Computed values

According to HSE06+SOC, electrons in BaGaSbO5 (C2/c) has a maximum power factor divided by relaxation time at 300 K of 2.4 ×10¹⁰ W/(m K² s), a maximum power factor divided by relaxation time at 600 K of 6.6 ×10¹⁰ W/(m K² s) and a maximum power factor divided by relaxation time at 900 K of 12 ×10¹⁰ W/(m K² s).
According to HSE06+SOC, hole-type charge carriers in In2GaAs3 (I-4m2, #119) has a max. power factor/τ (Seebeck magnitude ≥ 100 μV/K, T = 300 K) of 5.5 ×10¹⁰ W/(m K² s) and a max. power factor/τ (Seebeck magnitude ≥ 100 μV/K, T = 600 K) of 22 ×10¹⁰ W/(m K² s).
According to HSE06+SOC, n-type conduction in monoclinic scandium oxyfluoride has a maximum power factor divided by relaxation time at 300 K of 17 ×10¹⁰ W/(m K² s), a maximum power factor divided by relaxation time at 600 K of 32 ×10¹⁰ W/(m K² s) and a maximum power factor divided by relaxation time at 900 K of 36 ×10¹⁰ W/(m K² s).
At the r²SCAN+SOC level, electrons in ZnIn2Te2S2 (P1) shows a maximum power factor divided by relaxation time at 300 K of 4.0 ×10¹⁰ W/(m K² s), a maximum power factor divided by relaxation time at 600 K of 15 ×10¹⁰ W/(m K² s) and a maximum power factor divided by relaxation time at 900 K of 30 ×10¹⁰ W/(m K² s).
According to r²SCAN+SOC, hole-type charge carriers in Cu2Al2Te3Se (C2, #5) has a max. power factor/τ (Seebeck magnitude ≥ 100 μV/K, T = 300 K) of 6.2 ×10¹⁰ W/(m K² s) and a max. power factor/τ (Seebeck magnitude ≥ 100 μV/K, T = 600 K) of 26 ×10¹⁰ W/(m K² s).
According to HSE06+SOC, n-type conduction in β-Ca3Al2N4 has a maximum power factor divided by relaxation time at 300 K of 5.2 ×10¹⁰ W/(m K² s), a maximum power factor divided by relaxation time at 600 K of 14 ×10¹⁰ W/(m K² s) and a maximum power factor divided by relaxation time at 900 K of 25 ×10¹⁰ W/(m K² s).
At the HSE06+SOC level, n-type conduction in anorpiment (arsenic trisulfide) shows a maximum power factor divided by relaxation time at 300 K of 11 ×10¹⁰ W/(m K² s), a maximum power factor divided by relaxation time at 600 K of 18 ×10¹⁰ W/(m K² s) and a maximum power factor divided by relaxation time at 900 K of 23 ×10¹⁰ W/(m K² s).
According to r²SCAN+SOC, hole-type charge carriers in monoclinic germanium arsenide (remark: The undoped crystal's own electrons and holes change the coefficient by 10 μV/K or more up to 10¹⁹ per cm³ at 900 K, and the second set's often at heavier doping and lower temperature too. Those values hang on the gap, and on giving electrons and holes the same relaxation time. r2SCAN usually makes a gap too narrow. HSE06 gives these bands a gap of 0.93 eV) has a maximum power factor divided by relaxation time at 300 K of 8.7 ×10¹⁰ W/(m K² s), a maximum power factor divided by relaxation time at 600 K of 17 ×10¹⁰ W/(m K² s) and a maximum power factor divided by relaxation time at 900 K of 25 ×10¹⁰ W/(m K² s).
At the HSE06+SOC level, hole-type charge carriers in 2H-molybdenum diselenide shows a max. power factor/τ (Seebeck magnitude ≥ 100 μV/K, T = 300 K) of 4.3 ×10¹⁰ W/(m K² s) and a max. power factor/τ (Seebeck magnitude ≥ 100 μV/K, T = 600 K) of 21 ×10¹⁰ W/(m K² s).
At the r²SCAN+SOC level, hole-type charge carriers in Li4WO5 (P-1, #2) shows a maximum power factor divided by relaxation time at 300 K of 19 ×10¹⁰ W/(m K² s), a maximum power factor divided by relaxation time at 600 K of 21 ×10¹⁰ W/(m K² s) and a maximum power factor divided by relaxation time at 900 K of 21 ×10¹⁰ W/(m K² s).
At the HSE06+SOC level, holes in CdZnS2 (Pna21) shows a maximum power factor divided by relaxation time at 300 K of 11 ×10¹⁰ W/(m K² s), a maximum power factor divided by relaxation time at 600 K of 32 ×10¹⁰ W/(m K² s) and a maximum power factor divided by relaxation time at 900 K of 52 ×10¹⁰ W/(m K² s).
At the r²SCAN+SOC level, hole-type charge carriers in Ba3SrTa2O9 (P63/mmc, #194) shows a maximum power factor divided by relaxation time at 300 K of 6.2 ×10¹⁰ W/(m K² s), a maximum power factor divided by relaxation time at 600 K of 12 ×10¹⁰ W/(m K² s) and a maximum power factor divided by relaxation time at 900 K of 16 ×10¹⁰ W/(m K² s).
According to r²SCAN+SOC, hole-type charge carriers in YSc2In3Se6 (C2/m, #12) (remark: The undoped crystal's own electrons and holes change the coefficient by 10 μV/K or more up to 10¹⁸ per cm³ at 600 K and up to 10¹⁹ at 900 K, and the second set's often at heavier doping and lower temperature too. Those values hang on the gap, and on giving electrons and holes the same relaxation time. r2SCAN usually makes a gap too narrow) has a maximum power factor divided by relaxation time at 300 K of 2.4 ×10¹⁰ W/(m K² s), a maximum power factor divided by relaxation time at 600 K of 6.4 ×10¹⁰ W/(m K² s) and a maximum power factor divided by relaxation time at 900 K of 11 ×10¹⁰ W/(m K² s).
At the r²SCAN+SOC level, hole-type charge carriers in orthorhombic silicon disulfide shows a maximum power factor divided by relaxation time at 300 K of 12 ×10¹⁰ W/(m K² s), a maximum power factor divided by relaxation time at 600 K of 24 ×10¹⁰ W/(m K² s) and a maximum power factor divided by relaxation time at 900 K of 34 ×10¹⁰ W/(m K² s).
At the HSE06+SOC level, electrons in AgAlGeS4 (I-4) shows a maximum power factor divided by relaxation time at 300 K of 18 ×10¹⁰ W/(m K² s), a maximum power factor divided by relaxation time at 600 K of 36 ×10¹⁰ W/(m K² s) and a maximum power factor divided by relaxation time at 900 K of 42 ×10¹⁰ W/(m K² s).
At the r²SCAN+SOC level, hole-type charge carriers in CdZnGe2As4 (I-4, #82) (remark: The undoped crystal's own electrons and holes change the coefficient by 10 μV/K or more up to 10¹⁹ per cm³ at 600 K and up to 10¹⁹ at 900 K, and the second set's often at heavier doping and lower temperature too. Those values, of which some even have their sign reversed, hang on the gap, and on giving electrons and holes the same relaxation time. r2SCAN usually makes a gap too narrow. HSE06 gives these bands a gap of 0.69 eV) shows a max. power factor/τ (Seebeck magnitude ≥ 100 μV/K, T = 300 K) of 6.8 ×10¹⁰ W/(m K² s) and a max. power factor/τ (Seebeck magnitude ≥ 100 μV/K, T = 600 K) of 30 ×10¹⁰ W/(m K² s).
According to HSE06+SOC, n-type conduction in CdZn2O3 (Cc, #9) has a maximum power factor divided by relaxation time at 300 K of 1.9 ×10¹⁰ W/(m K² s), a maximum power factor divided by relaxation time at 600 K of 5.1 ×10¹⁰ W/(m K² s) and a maximum power factor divided by relaxation time at 900 K of 9.3 ×10¹⁰ W/(m K² s).
According to r²SCAN+SOC, hole-type charge carriers in C7H2Ag2O6 (C2/c, #15) has a maximum power factor divided by relaxation time at 300 K of 4.6 ×10¹⁰ W/(m K² s), a maximum power factor divided by relaxation time at 600 K of 8.4 ×10¹⁰ W/(m K² s) and a maximum power factor divided by relaxation time at 900 K of 9.8 ×10¹⁰ W/(m K² s).
At the r²SCAN+SOC level, n-type conduction in La2O2(CO3) (lanthanum oxycarbonate) (C2/c, #15) shows a maximum power factor divided by relaxation time at 300 K of 11 ×10¹⁰ W/(m K² s), a maximum power factor divided by relaxation time at 600 K of 21 ×10¹⁰ W/(m K² s) and a maximum power factor divided by relaxation time at 900 K of 26 ×10¹⁰ W/(m K² s).
According to HSE06+SOC, hole-type charge carriers in Bi3NbO7 (P-1, #2) has a maximum power factor divided by relaxation time at 300 K of 14 ×10¹⁰ W/(m K² s), a maximum power factor divided by relaxation time at 600 K of 25 ×10¹⁰ W/(m K² s) and a maximum power factor divided by relaxation time at 900 K of 28 ×10¹⁰ W/(m K² s).
According to HSE06+SOC, hole-type charge carriers in ZnSiSb2 (I-42d, #122) has a max. power factor/τ (Seebeck magnitude ≥ 100 μV/K, T = 600 K) of 15 ×10¹⁰ W/(m K² s) and a max. power factor/τ (Seebeck magnitude ≥ 100 μV/K, T = 900 K) of 35 ×10¹⁰ W/(m K² s).
According to r²SCAN+SOC, holes in InAlSe2 (I4/mcm) (remark: The undoped crystal's own electrons and holes change the coefficient by 10 μV/K or more up to 10²¹ per cm³ at 300 K, up to 10²¹ at 600 K and up to 10²¹ at 900 K, and the second set's often at heavier doping and lower temperature too. Those values, of which some even have their sign reversed, hang on the overlap, and on giving electrons and holes the same relaxation time. r2SCAN can close a real gap. HSE06 gives these bands no gap) has a maximum power factor divided by relaxation time at 300 K of 8.9 ×10¹⁰ W/(m K² s), a maximum power factor divided by relaxation time at 600 K of 23 ×10¹⁰ W/(m K² s) and a maximum power factor divided by relaxation time at 900 K of 33 ×10¹⁰ W/(m K² s).
At the HSE06+SOC level, holes in Bi2ScAlO6 (P21/c) shows a maximum power factor divided by relaxation time at 300 K of 11 ×10¹⁰ W/(m K² s), a maximum power factor divided by relaxation time at 600 K of 29 ×10¹⁰ W/(m K² s) and a maximum power factor divided by relaxation time at 900 K of 42 ×10¹⁰ W/(m K² s).
At the r²SCAN+SOC level, hole-type charge carriers in Ca(AsF6)2 (calcium hexafluoroarsenate) (P-4m2, #115) (remark: The holes are so heavy that they may hop rather than move in bands, which the calculation assumes) shows a maximum power factor divided by relaxation time at 300 K of 15 ×10¹⁰ W/(m K² s), a maximum power factor divided by relaxation time at 600 K of 20 ×10¹⁰ W/(m K² s) and a maximum power factor divided by relaxation time at 900 K of 21 ×10¹⁰ W/(m K² s).